According to r2SCAN, an Zn atom dissolved interstitially in amorphous SnO2 (charge +2 e, most stable site in each amorphous cell, cell-averaged) (remark: this method missed its lab check; a learned potential made the glass) has a NN distance around Zn of 1.90 Å.